First-principles data

TiSiO4 in F-43m, #216
functional: GGA-PBEsol
incompressibility: 117 GPa

ordered Mg0.5Zn0.5O in Pmn21, #31
functional: rigid-ion Morse (force field)
incompressibility: 134 GPa